First-principles data

compound & case & theory & remark & Ni 2p3/2 chemical shift referenced to the substrate's own Ni 2p3/2 line [eV] & initial-state term of ΔE$_{B}$(Ni 2p3/2) relative to the substrate line [eV] & core-hole screening contribution to the Ni 2p3/2 BE shift relative to the substrate signal [eV] \\
\hline
bare NiSi(010), in the setting Pnma, whose b is the shortest axis & surface Ni atom (bonded to 4 Si, and to Cl of the adsorbate; 0.1 Å above the adsorbate-free surface's top heavy atom; one of 2 alike) beside intact adsorbed MoCl5, coverage 0.89 per nm² & r2SCAN ΔSCF on r2SCAN+rVV10 geometries & its lab check passed, but had no case like this; the thin slab distorts; the surface is metastable, as it has a lower form; partly dissociated, with a bond stretched by over 18%; at best metastable, as a reacted form is lower & -0.89 & -0.82 & -0.07 \\